Simulation summary

TiCl4 on fluorinated α-Al2O3(0001) with 15.3 bridging F/nm², coverage 0.73 per nm², intact by ωB97M-V//r²SCAN+rVV10 (remark: not checked against measurements) → adsorption energy (negative if bound) -0.37 eV
CoCp(CO)2 adsorbed on bare Rh(111), coverage 1.01 per nm², intact by rev-vdW-DF2 (remark: the same calculation in r2SCAN+rVV10 missed its lab check; at best metastable, as a reacted form is lower in r2SCAN+rVV10) → adsorption energy (negative if bound) -2.88 eV
SiH4 adsorbate on dimerized Si0.5Ge0.5(100), 2×1 reconstruction, every dimer atom carrying exactly one Cl, coverage 0.82 per nm², intact by r²SCAN+rVV10 in VASP (remark: not checked against measurements; one random arrangement of the alloy) → adsorption energy (negative if bound) -0.14 eV
ZnCl2 adsorbed on amorphous InGaZnO4 with 6.9 OH per nm², coverage 0.86 per nm², intact by r²SCAN+rVV10 (remark: not checked against measurements; one small patch, and a learned potential made the glass; the surface is metastable, as it has a lower form; a bond of the surface opens) → adsorption energy (negative if bound) -2.22 eV
SiH2 adsorbed on the clean Si-Co-Si-terminated CoSi2(111) surface, coverage 0.91 per nm², intact by r²SCAN+rVV10 (remark: not checked against measurements) → adsorption energy (negative if bound) -3.94 eV
CHF3 adsorbed on amorphous Si3N4 with 4.3 NH2 and 4.3 NH per nm², coverage 0.86 per nm², intact by RPBE-D3//r²SCAN+rVV10 (remark: not checked against measurements; one small patch, and a learned potential made the glass; the surface is metastable, as it has a lower form) → adsorption energy (negative if bound) -0.49 eV
HfI4/amorphous SiO2 adsorption system, dried surface with strained, exposed silicon and 1.4 free OH per nm², coverage 0.69 per nm², intact by rev-vdW-DF2//r²SCAN+rVV10 (remark: the same calculation in r2SCAN+rVV10 missed its lab check; one small patch, and a learned potential made the glass; the surface is metastable, as it has a lower form; at best metastable, as a reacted form is lower in r2SCAN+rVV10) → adsorption energy (negative if bound) -0.93 eV
C2H4 adsorbed on Ni(111) by rev-vdW-DF2 (remark: this method missed its lab check) → adsorption energy E_ads (negative = bound) -1.10 eV, formation energy ΔE_f with respect to gaseous CH4 and H2 1.25 eV
AlH(CH3)2 adsorbed on the Al-terminated (001) face of θ-CuAl2 after preadsorption of 6.8 CH3 species per nm², 1.46 nm² cell by RPBE//rev-vdW-DF2 (remark: the same calculation in rev-vdW-DF2 missed its lab check on clean surfaces; the surface itself rearranges; the layer rearranges into a higher form than its reference, and a lower one may exist) → adsorption energy E_ads (negative = bound) 0.57 eV, change in adsorption energy relative to the clean surface (positive = weaker binding) 1.54 eV
CH3CH2CH3 adsorbed on Si-terminated TiSi(210) (axes b < c < a) by rev-vdW-DF2 (remark: this method missed its lab check) → adsorption energy E_ads (negative = bound) -0.44 eV, formation energy ΔE_f with respect to gaseous CH4 and H2 0.90 eV
HfCp(NMe2)3 adsorbed on hydroxylated anatase TiO2(001), with 4.7 terminal OH per nm², coverage 0.78 per nm², intact by ωB97M-V//r²SCAN+rVV10 (remark: not checked against measurements; the real surface's reconstruction is left out; at best metastable, as a reacted form is lower in r2SCAN+rVV10) → adsorption energy (negative if bound) -1.09 eV
trimethyl(pyrrolidino)silane adsorbed on Si(100)-(2×1), with one OH and one H on each dimer, and every OH on the same side of the row, coverage 0.85 per nm², intact by HSE06-D3//r²SCAN+rVV10 (remark: not checked against measurements) → adsorption energy (negative if bound) -0.93 eV